formula & space group & system & theory & remark & bulk elastic modulus [GPa] & expt. \\
\hline
TiNbPd4Al2 & P-3m1 & 2 + 2 superlattice & PET-OMAD-S (machine-learned potential) & - & 165 & - \\
intermetallic TaNiPt & C2/m & 2 + 2 superlattice & SevenNet-l3i5 (machine-learned potential) & - & 217 & - \\
intermetallic Zr2PdAuGa2 & P-6m2 & 1 + 1 superlattice & hybrid DFT (HSE06) & - & 135 & - \\
ordered Fe3Al0.5Ga0.5 & Pmmn & 2 + 2 superlattice & PET-OMat-S (machine-learned potential) & - & 118 & - \\
aluminum boride (AlB2) & P6/mmm & - & DFT (LDA) & - & 194 & bulk modulus 170 GPa \\
intermetallic Sr4CuAuBi2 & P4/mmm & 1 + 1 superlattice & PET-MAD-S 1.6+D3(BJ) (machine-learned potential) & - & 34 & - \\
BaCo3Pb2 & P6/mmm & - & HISS & doubtful: the cell isn't fully relaxed & 54 & - \\
Ca2SnPbAsP & Pm & 2 + 2 superlattice & DFT-PBEsol & - & 46 & - \\